[r²SCAN] Mo (space group Im-3m), in shear on (112) along [11-1], other stresses relaxed: minimum acoustic wave modulus ρv_min² (21% shear strain) = 36.4 GPa, minimum acoustic wave modulus ρv_min² (24.5% shear strain) = 41.8 GPa